First-principles data

Formula, Case, Theory, Remark, Result
clean Cu(111), "reaction [C7H5O2]* + HfCl4 → Cl* + [C7H5O2]HfCl3* at a full inhibitor layer of benzoic acid (bound by PhCOOH → C7H5O2* + ½ H2; 5.4 per nm²), less one molecule per cell,, surface cell area 1.48 nm², p = 10 Pa", transition-state theory on r2SCAN+rVV10, "not checked against measurements; from a constrained structure, not a true saddle; the top may be a constrained point on the way into the layer; with estimated vibrations", "log10(net TOF / s⁻¹) at 150 °C, without competing reactions -8.1; log10(net TOF / s⁻¹) at 250 °C, without competing reactions -6.5; log10(net TOF / s⁻¹) at 350 °C, without competing reactions -5.4"
α-cristobalite SiO2(101) with 4.9 Si-H per nm², "tetrakis(ethylmethylamido)hafnium adsorbed, 1.63 nm² cell, gas at 10 Pa", transition-state theory on ωB97M-V//r2SCAN+rVV10, not checked against measurements, "log10 θ_mol,eq (fractional, non-reactive) at 250 °C -8.2"
clean W(110), "reaction [C6H13F3NSi]* + Hf(NMe2)4 → NMe2* + [C6H13F3NSi]Hf(NMe2)3* (Hf(NMe2)4 = tetrakis(dimethylamido)hafnium) at a full inhibitor layer of (dimethylamino)dimethyl(3,3,3-trifluoropropyl)silane (bound by SiMe2(C2H4CF3)(NMe2) → SiC6H13NF3* + CH3*; 1.3 per nm²), surface cell area 1.48 nm², p = 10 Pa", transition-state theory on r2SCAN+rVV10, not checked against measurements; an unconfirmed saddle; the reference layer relaxed to a lower form; with estimated vibrations, "log₁₀ of the Arrhenius prefactor for the surface reaction starting from the adsorbed state, in s⁻¹, at 250 °C 8.5; log10 of the rate constant from the adsorbed state in s⁻¹ at 250 °C -15.0"
hydroxylated monoclinic HfO2(-111) surface with 2.3 terminal and 2.3 bridging OH groups per nm², "reaction HfCp(NMe2)3 → Hf(C5H5)(NMe2)2* + NMe2* (HfCp(NMe2)3 = (cyclopentadienyl)tris(dimethylamido)hafnium), A = 1.31 nm² per cell", HSE06-D3(BJ)//r2SCAN+rVV10, r2SCAN+rVV10 missed its lab check on barriers, activation barrier from the adsorbed state 0.46 eV; E_TS − E(separated reactants) -1.18 eV
clean Ru(0001), "tetrakis(dimethylamido)hafnium adsorbed on a full inhibitor layer of CF3C2H4SH (bound by CF3C2H4SH → C3H4SF3* + ½ H2; 5.7 per nm²), A = 1.57 nm² per cell", r2SCAN+rVV10, -, minimum H(molecule)–F(inhibitor) distance 2.51 angstrom; elevation of the precursor's Hf above the highest non-hydrogen atom of the undisturbed layer 3.8 angstrom; net charge of the adsorbed molecule by Bader charge analysis 0.19 e
clean Co(0001), "reaction C5H7O2* + H2O → Hacac + OH* at a full inhibitor layer of acetylacetone (enol) (bound by Hacac → C5H7O2* + ½ H2; 2.7 per nm²), A = 1.47 nm² per cell", r2SCAN+rVV10, this method missed its lab check on layers' densities and losses, "reaction energy to the adsorbed products, relative to the separated reactants 0.27 eV; ΔE_r for non-interacting reactants going to non-interacting products 0.77 eV; gaseous product desorption energy 0.50 eV"
"NH2/OH/NH-terminated amorphous Si2N2O (1.7, 3.4 and 3.4 groups/nm², respectively)", "reaction Ru(dmbd)(CO)3 → Ru(dmbd)(CO)2* + CO (Ru(dmbd)(CO)3 = tricarbonyl(2,3-dimethylbutadiene)ruthenium), A = 1.18 nm² per cell", HSE06-D3(BJ)//r2SCAN+rVV10, not checked against measurements; its edge-sharing tetrahedra may be unusually reactive; one patch of a glass that a learned potential made; the slab has a lower form, "reaction energy to the adsorbed products, relative to the separated reactants 0.56 eV; ΔE_r for non-interacting reactants going to non-interacting products 0.80 eV; gaseous product desorption energy 0.23 eV"
bare TiN(100), "TiI4 adsorbed on a full inhibitor layer of aniline (bound by aniline → C6H6N* + ½ H2; 4.5 per nm²), 1.78 nm² cell", optB88-vdW//r2SCAN+rVV10, not checked against measurements, "molecular E_ads, negative for exothermic adsorption -0.64 eV"
clean Mo(110), "Mo(CO)6 adsorbed on a full inhibitor layer of butyltrihydroxysilane (bound by Si(nBu)(OH)3 → SiC4H11O3* + ½ H2; 5.2 per nm²), A = 1.54 nm² per cell", r2SCAN+rVV10, the reference layer relaxed to a lower form, minimum O(molecule)–H(inhibitor) distance 2.47 angstrom; elevation of the precursor's Mo above the highest non-hydrogen atom of the undisturbed layer 2.9 angstrom; net charge of the adsorbed molecule by Bader charge analysis -0.06 e
amorphous Si3N4 with 4.3 NH2 and 4.3 NH per nm², "reaction N-H* + MoO2Cl2 → N-MoO2Cl* + HCl at a full inhibitor layer of octylphosphonic acid (bound by OctPO3H2 + NH2* → PC8H18O3* + NH3; 4.3 per nm²), 1.16 nm² cell", optB88-vdW//r2SCAN+rVV10, "not checked against measurements; from a constrained structure, not a true saddle; its edge-sharing tetrahedra may be unusually reactive; one patch of a glass that a learned potential made; other bonds change too; the slab has a lower form; the true top may be higher", E_TS − E(separated reactants) 1.46 eV; activation barrier from the adsorbed state 1.94 eV
amorphous Al2O3 surface with an OH density of 7.2 nm⁻², "reaction [C5H7O2]* + Hf(NMe2)4 → NMe2* + [C5H7O2]Hf(NMe2)3* (Hf(NMe2)4 = tetrakis(dimethylamido)hafnium) at a full inhibitor layer of acetylacetone (enol) (bound by Hacac + OH* → C5H7O2* + H2O; 3.6 per nm²), A = 1.11 nm² per cell", ωB97M-V//r2SCAN+rVV10, "not checked against measurements; from a constrained structure, not a true saddle; one patch of a glass that a learned potential made; the slab has a lower form; the top may be a constrained point on the way into the layer", E_TS − E(separated reactants) 1.29 eV
"native oxide of Co metal (wurtzite CoO(0001) model, 5.7 bridging OH groups per nm²)", "reaction MoO2Cl2 → MoO2Cl* + Cl* at a full inhibitor layer of aniline (bound by aniline + OH* → C6H6N* + H2O; 3.6 per nm²), A = 1.40 nm² per cell", r2SCAN+rVV10, "not checked against measurements; a higher saddle may lie on the way; from a constrained structure, not a true saddle", "E_TS − E(separated reactants) -1.87 eV; activation barrier from the adsorbed state 0.09 eV; shift of the transition-state energy by the inhibitor, inhibited less uninhibited surface, each at its best site 0.61 eV"
clean Pt(111), "MoCl5 adsorbed on a full inhibitor layer of butanal (bound by butanal → C4H7O* + ½ H2; 5.4 per nm²), A = 1.67 nm² per cell", transition-state theory on rev-vdW-DF2//r2SCAN+rVV10, "not checked against measurements; the adsorbed precursor is ionized, so this holds only at about one per cell; the reference layer relaxed to a lower form; with estimated vibrations", "E_a(molecular desorption, 400 °C) in the Arrhenius rate law 0.62 eV; log10 k_des (k_des in s⁻¹) for desorption of the intact molecule at 250 °C 10.9; log10 k_des (k_des in s⁻¹) for desorption of the intact molecule at 400 °C 12.2; log10 k_des (k_des in s⁻¹) for desorption of the intact molecule at 550 °C 13.1"
clean C54-TiSi2(001), "MoO2Cl2 adsorbed on a full inhibitor layer of bis(dimethylamino)dimethylsilane (bound by SiMe2(NMe2)2 → SiC4H12N* + C2H6N*; 1.3 per nm²), surface cell area 1.57 nm², p = 10 Pa", transition-state theory on rev-vdW-DF2//r2SCAN+rVV10, not checked against measurements; the slab has a lower form; with estimated vibrations, "log10 θ_mol,eq (fractional, non-reactive) at 400 °C 0.0"
a-WO3 with 4.1 OH/nm² (W native oxide model), "reaction O-H* + MoCl5 → O-MoCl4* + HCl at a full inhibitor layer of acetic acid (bound by AcOH + OH* → C2H3O2* + H2O; 3.4 per nm²), less one molecule per cell,, surface cell area 1.46 nm², p = 10 Pa", transition-state theory on rev-vdW-DF2//r2SCAN+rVV10, "not checked against measurements; a product has no bond to the surface, and might desorb; an unconfirmed saddle; may be too low, as electrons probably enter the slab's coarsely sampled conduction band; one patch of a glass that a learned potential made; with estimated vibrations", "log10(net TOF / s⁻¹) at 250 °C, without competing reactions -5.5; log10(net TOF / s⁻¹) at 400 °C, without competing reactions -4.4; log10(net TOF / s⁻¹) at 550 °C, without competing reactions -3.7"
Si0.5Ge0.5(100)-(2×1) with the dangling bond of each dimer atom saturated by one Cl, "reaction Cl* + PH2(tBu) → H* + PH(tBu)Cl (PH2(tBu) = (tert-butyl)phosphine), A = 1.22 nm² per cell", r2SCAN+rVV10, this method missed its lab check on barriers; a lower path may exist; one random arrangement of the alloy, E_TS − E(separated reactants) 1.84 eV
"bare WC(0001), W-terminated", "reaction Ru(tmm)(CO)3 → C7H5O3Ru* + H* (by C-H scission; Ru(tmm)(CO)3 = tricarbonyl(trimethylenemethane)ruthenium) at a full inhibitor layer of aniline (bound by aniline → C6H6N* + ½ H2; 3.4 per nm²), less one molecule per cell,, surface cell area 0.88 nm², p = 10 Pa", transition-state theory on optB88-vdW//r2SCAN+rVV10, not checked against measurements; the layer has a lower form; with estimated vibrations, "Arrhenius activation energy at 250 °C, relative to the adsorbed state 0.28 eV; log10 of the rate constant from the adsorbed state in s⁻¹ at 250 °C 10.7; log10 of the backward rate constant (s⁻¹) at 250 °C 3.7; log10 of the reactive sticking probability at 250 °C 0.0"
"O-MoO2Br*-bearing amorphous MoO3 surface (4.1 OH per nm², representing native MoOx) formed by O-H* + MoO2Br2 → O-MoO2Br* + HBr", "reaction MoO2Br* + H2 → MoHO2* + HBr, surface cell area 1.46 nm², p = 10 Pa", transition-state theory on r2SCAN+rVV10, not checked against measurements; one patch of a glass that a learned potential made; the precursor's own reaction is doubtful, "Arrhenius activation energy at 250 °C, relative to the adsorbed state 1.21 eV; log₁₀ of the Arrhenius prefactor for the surface reaction starting from the adsorbed state, in s⁻¹, at 250 °C 9.5; log10 of the rate constant from the adsorbed state in s⁻¹ at 250 °C -2.2; log10 of the backward rate constant (s⁻¹) at 250 °C 10.5; Arrhenius activation energy for desorption of the gaseous product at 250 °C 0.28 eV; log₁₀ of the Arrhenius prefactor for desorption of the gaseous reaction product, in s⁻¹, at 250 °C 14.8"